{"compound": "Ta4AlB10", "space_group": "P6/mmm, hexagonal", "method": "DFT-r2SCAN", "cell length a [Å]": 3.050, "cell length c [Å]": 16.80}
{"compound": "beta-PbO2", "system": "C_O, 1 in 16", "method": "DFT-HSE06", "remark": "doubtful: it includes the strain energy of another functional's geometry", "substitution energy [eV]": 6.87}